{"compound": "rhombohedral titanium tantalum carbide (TiTaC2)", "space_group": "R-3m", "system": "(11-20) surface plane, slab thickness = 4.6 Å", "method": "GGA-PBE", "D(E) averaged from about 0.2 eV below to about 0.2 eV above EF [states/eV per atom]": 0.537}
{"compound": "hexagonal Ag-Cd compound Ag3Cd", "space_group": "P63/mmc", "system": "(0001) surface plane, slab thickness = 4.8 Å", "method": "GGA-PBE", "D(E) averaged from about 0.2 eV below to about 0.2 eV above EF [states/eV per atom]": 0.362}
{"compound": "cubic NbO (niobium monoxide)", "space_group": "Pm-3m", "system": "(110) surface plane, slab thickness = 16.8 Å", "method": "GGA-PBE", "D(E) averaged from about 0.2 eV below to about 0.2 eV above EF [states/eV per atom]": 0.511}
{"compound": "tetragonal Sr2CuO2I2", "space_group": "I4/mmm", "system": "2D sheet, 2L", "method": "PBE+D3(BJ)", "remark": "doubtful", "D(E) averaged from about 0.2 eV below to about 0.2 eV above EF [states/eV per atom]": 0.147}
{"compound": "face-centered cubic palladium", "system": "(110) surface plane, slab thickness = 4.1 Å", "method": "optB88-vdW", "D(E) averaged from about 0.2 eV below to about 0.2 eV above EF [states/eV per atom]": 2.681}
{"compound": "rhombohedral SbAs (antimony arsenide)", "space_group": "R3m", "system": "(11-20) surface plane, slab thickness = 8.1 Å", "method": "LDA", "remark": "doubtful", "D(E) averaged from about 0.2 eV below to about 0.2 eV above EF [states/eV per atom]": 0.107}
{"compound": "cubic Ta-Cu compound Ta3Cu", "space_group": "Pm-3m", "system": "(111) surface plane, slab thickness = 9.3 Å", "method": "GGA-PBEsol", "D(E) averaged from about 0.2 eV below to about 0.2 eV above EF [states/eV per atom]": 1.244}
{"compound": "B1 titanium monocarbide", "system": "(110) surface plane, slab thickness = 9.1 Å", "method": "GGA-PBEsol", "D(E) averaged from about 0.2 eV below to about 0.2 eV above EF [states/eV per atom]": 0.393}
{"compound": "MoPt2-type VNi2", "system": "(110) surface plane, slab thickness = 10.2 Å", "method": "r²SCAN", "D(E) averaged from about 0.2 eV below to about 0.2 eV above EF [states/eV per atom]": 0.865}
{"compound": "hexagonal Cd-Pb compound CdPb", "space_group": "P-6m2", "system": "(11-20) surface plane, slab thickness = 10.2 Å", "method": "GGA-PBEsol", "remark": "doubtful", "D(E) averaged from about 0.2 eV below to about 0.2 eV above EF [states/eV per atom]": 0.429}
{"compound": "tetragonal CoRuGeSi", "space_group": "P4mm", "method": "rev-vdW-DF2", "D(E) averaged from about 0.2 eV below to about 0.2 eV above EF [states/eV per atom]": 0.682, "average vF [10⁵ m/s]": 2.480}
{"compound": "B1 indium(III) nitride", "system": "(001) surface plane, slab thickness = 11.6 Å", "method": "revPBE+D3(BJ)", "remark": "doubtful", "D(E) averaged from about 0.2 eV below to about 0.2 eV above EF [states/eV per atom]": 0.065}
{"compound": "monoclinic HfTa4C5 (tetratantalum hafnium pentacarbide)", "space_group": "C2/m", "system": "(100) surface plane, slab thickness = 9.1 Å", "method": "GGA-PBEsol", "D(E) averaged from about 0.2 eV below to about 0.2 eV above EF [states/eV per atom]": 0.437}
{"compound": "3R-CaSi2", "space_group": "R-3m", "system": "(10-11) surface, 9.7 Å film", "method": "revPBE", "D(E) averaged from about 0.2 eV below to about 0.2 eV above EF [states/eV per atom]": 0.568}
{"compound": "Co-Fe compound CoFe", "system": "(110)-cut slab, ~10 Å thick, outermost Fe replaced by Ag", "method": "GGA-PBEsol", "D(E) averaged from about 0.2 eV below to about 0.2 eV above EF [states/eV per atom]": 0.807, "electron spin polarization in an energy window around EF [%]": -57.17, "highest spin moment of any atom [Bohr magnetons]": 2.689}
{"compound": "epsilon-Au3In", "system": "(001) surface plane, slab thickness = 10.3 Å", "method": "GGA-PBEsol", "D(E) averaged from about 0.2 eV below to about 0.2 eV above EF [states/eV per atom]": 0.342}
{"compound": "monoclinic hafnium titanium silicide (HfTiSi4)", "space_group": "C2/m", "system": "(001) surface plane, slab thickness = 7.2 Å", "method": "GGA-PBE", "D(E) averaged from about 0.2 eV below to about 0.2 eV above EF [states/eV per atom]": 0.386}
{"compound": "MoSi2-type Au2Al", "system": "(001) surface plane, slab thickness = 13.1 Å", "method": "LDA", "D(E) averaged from about 0.2 eV below to about 0.2 eV above EF [states/eV per atom]": 0.265}
{"compound": "hexagonal niobium molybdenum nitride (NbMoN2)", "space_group": "P-6m2", "system": "(11-20) surface plane, slab thickness = 8.8 Å", "method": "PW91", "D(E) averaged from about 0.2 eV below to about 0.2 eV above EF [states/eV per atom]": 0.397}
{"compound": "CuO (copper(II) oxide)", "system": "(101)-cut slab, ~8 Å thick, outermost O replaced by S", "method": "GGA-PBEsol", "remark": "doubtful: the cells may be in different spin or electronic states, so their differences needn't come from the stated change", "D(E) averaged from about 0.2 eV below to about 0.2 eV above EF [states/eV per atom]": 0.427, "electron spin polarization in an energy window around EF [%]": 4.15, "highest spin moment of any atom [Bohr magnetons]": 0.311}
{"compound": "orthorhombic titanium molybdenum phosphide (TiMoP2)", "space_group": "Imm2", "system": "(010) surface plane, slab thickness = 5.0 Å", "method": "GGA-PBE", "D(E) averaged from about 0.2 eV below to about 0.2 eV above EF [states/eV per atom]": 0.754}
{"compound": "orthorhombic W-Mo compound WMo3", "space_group": "Cmme", "method": "GGA-PBE", "D(E) averaged from about 0.2 eV below to about 0.2 eV above EF [states/eV per atom]": 0.614}
{"compound": "Co2Ni", "space_group": "P-3m1", "method": "GGA-PBEsol", "D(E) averaged from about 0.2 eV below to about 0.2 eV above EF [states/eV per atom]": 0.939, "average vF [10⁵ m/s]": 3.350, "electron spin polarization in an energy window around EF [%]": -66.69, "highest spin moment of any atom [Bohr magnetons]": 1.602}
{"compound": "ZrSi2", "space_group": "Cmcm", "system": "(001) surface, 9.1 Å film", "method": "r²SCAN", "remark": "doubtful", "D(E) averaged from about 0.2 eV below to about 0.2 eV above EF [states/eV per atom]": 0.312}
{"compound": "tetragonal Y-Pd-Pb compound Y2Pd2Pb", "space_group": "P4/mbm", "system": "(100) surface plane, slab thickness = 11.6 Å", "method": "rev-vdW-DF2", "remark": "doubtful", "D(E) averaged from about 0.2 eV below to about 0.2 eV above EF [states/eV per atom]": 0.546}
{"compound": "hexagonal cobalt germanide (Co3Ge2)", "space_group": "P-6m2", "system": "(11-20) surface plane, slab thickness = 7.8 Å", "method": "GGA-PBEsol", "D(E) averaged from about 0.2 eV below to about 0.2 eV above EF [states/eV per atom]": 1.100, "electron spin polarization in an energy window around EF [%]": -38.36, "highest spin moment of any atom [Bohr magnetons]": 0.963}
{"compound": "monoclinic Hf-Zr-Au-Cu compound Hf2Zr2AuCu", "space_group": "C2/m", "system": "(100) surface plane, slab thickness = 11.2 Å", "method": "GGA-PBEsol", "D(E) averaged from about 0.2 eV below to about 0.2 eV above EF [states/eV per atom]": 1.429}
{"compound": "MgCuAl2", "system": "(001) film, about 7 Å thick, with Si for the outermost Al", "method": "GGA-PBE", "remark": "doubtful", "D(E) averaged from about 0.2 eV below to about 0.2 eV above EF [states/eV per atom]": 0.201}
{"compound": "Ni-Fe compound NiFe", "system": "(110)-cut slab, ~9 Å thick ({100} of the parent cubic lattice), outermost Fe replaced by Mn", "method": "LDA", "D(E) averaged from about 0.2 eV below to about 0.2 eV above EF [states/eV per atom]": 1.020, "electron spin polarization in an energy window around EF [%]": -12.35, "highest spin moment of any atom [Bohr magnetons]": 3.705}
{"compound": "orthorhombic hafnium titanium carbide (Hf2TiC3)", "space_group": "Immm", "system": "(001) surface plane, slab thickness = 14.3 Å", "method": "GGA-PBEsol", "D(E) averaged from about 0.2 eV below to about 0.2 eV above EF [states/eV per atom]": 0.272}
{"compound": "orthorhombic Cu2SeTe", "space_group": "Pmm2", "method": "PBE+D3(BJ)", "D(E) averaged from about 0.2 eV below to about 0.2 eV above EF [states/eV per atom]": 0.446, "average vF [10⁵ m/s]": 5.251}
{"compound": "Ti2InC MAX phase", "system": "(11-20) surface plane, slab thickness = 4.7 Å", "method": "GGA-PBEsol", "D(E) averaged from about 0.2 eV below to about 0.2 eV above EF [states/eV per atom]": 0.857}